Computed values

CuPtAl6 [P4/mmm] by PET-OMat-S (machine-learned potential) => E_mix (ref. CuAl3 and PtAl3, both Pm-3m) 6.598 meV per atom